Calculated properties

AlSc2N3 (I4/mmm) was studied in HSE (remark: without LO-TO splitting), where its highest optical phonon frequency at Γ equals 749 cm-1. Within HSE, ZnScAlSe3Te (P1) is found to have a theoretical Eg of 2.11 eV.